{"formula": "CoRu3Cu4", "sg": "P4mm", "xc": "GGA-PBEsol", "formation energy [eV/atom]": 0.16}